Calculated properties

With r2SCAN+rVV10, we obtain for a freestanding ZrO$_2$ membrane with (100) faces and 6 cation layers, derived from the polar oIII polymorph (Pca2_1) (top and bottom surfaces each with 1 adsorbed H$_2$O per 26 Å² cell, polar direction c) (remark: not checked against measurements; sensitive to the arrangement of H; the k-mesh can miss a band edge) a mean IE of the two faces of 7.14 eV, an E$_{vac}$ − E$_{CBM}$ averaged over both faces of 2.69 eV and a theoretical E$_{gap}$ (counting any surface states) of 4.45 eV. With one-shot HSE06 on r2SCAN+rVV10 orbitals and geometries, we obtain for a free-standing ZrO$_2$ slab (parent phase: monoclinic P21/c, orientation: ($\bar{1}$11), cation layers: 6) (2 substitutional Gd (surface-layer Zr site) and 1 V_O per 44 Å² supercell, clean slab) (remark: not checked against measurements; the k-mesh can miss a band edge; 4f levels left out) a dopant-side surface ionization potential of 6.52 eV, an ionisation potential of the surface furthest from the dopants of 7.60 eV, an electron affinity of the surface near the dopants of 1.44 eV, a surface electron affinity on the side of the slab furthest from the dopant atoms of 2.52 eV and a theoretical E$_{gap}$ (counting any surface states) of 5.08 eV. With r2SCAN+rVV10, we obtain for a free-standing (001) film of 6 cation layers cut from polar orthorhombic (Pca21) HfO2 (polar axis c, with 1 × (F⁻ added on the positive face and H⁺ added on the negative face) per 26 Å² cell) (remark: the same calculation in HSE06 missed its lab check; sensitive to the arrangement of H; the k-mesh can miss a band edge) an E$_{vac}$ − E$_{VBM}$(bulk) at the positive polar surface of 6.77 eV and a bulk-based ionization potential (IP) of the negative polar face of 6.86 eV. Calculations on a free-standing (101) slab of tetragonal (P42/nmc) Hf$_{0.5}$Zr$_{0.5}$O$_2$ with 8 cation layers (indexed on a 3.6 × 3.6 × 5.2 Å cell, Hf and Zr in alternate planes, in-plane lattice relaxed, with areas as cut, bare) with r2SCAN+rVV10 (remark: the same calculation in HSE06 missed its lab check; the k-mesh can miss a band edge) yield an ionization energy (IE) from the bulk VBM to the higher of the two faces' vacuum levels of 7.84 eV and an ionisation energy from the bulk band edge (face with the lower vacuum level) of 7.59 eV.